compound & space group & case & functional & remark & result \\
\hline
gas-phase dissociation GeEtCl⁺ → GeCl⁺ + C2H5 & - & - & ωB97M-V//ωB97X-D3(BJ) & not checked against measurements & dissociation energy D_0 1.38 eV \\
Sc4Ir7Ge6 & Im-3m & r2SCAN structure & r2SCAN + Boltzmann transport with a constant mean free path & this method missed its lab check; the bands' parts of the mean Hall coefficient nearly cancel, so unequal scattering could change even its sign & ordinary low-field Hall coefficient RH at 295 K (negative for electrons) -0.654 ×10⁻¹⁰ m³/C \\
the gas-phase dissociative ionization e⁻ + SiMe2(NC4H8) → SiMe(NC4H8)⁺ + CH3 + 2 e⁻ & - & ligand: pyrrolidino & ωB97M-V//ωB97X-D3(BJ) & not checked against measurements & minimum energy thermochemically required for the reaction at 0 K 9.42 eV \\
gas-phase dissociative ionization e⁻ + AsCl2(NEtMe) → AsCl2⁺ + NEtMe + 2 e⁻ & - & - & r2SCAN-D4//ωB97X-D3(BJ) & not checked against measurements & minimum energy thermochemically required for the reaction at 0 K 10.98 eV \\